Computed values

[PBE] GaInBP₃ (Cm): mean atomic volume = 19 A^3/atom
[SevenNet-0 (machine-learned potential)] GdCo5 (P6/mmm), -3% uniaxial strain along [0001]: E(ε) − E(0) = 6.221 meV per atom, stress along the uniaxial loading direction (positive for tension) = -4.638 GPa
[rSCAN] SrC₂-II (C2/c), -1% strain applied along the [001] axis: electron effective mass = 0.51 mₑ
[r²SCAN] AlIn₇P₇As (Pm): directional harmonic mean hole mass ⟨1/m_h*⟩⁻¹ = 0.198 mₑ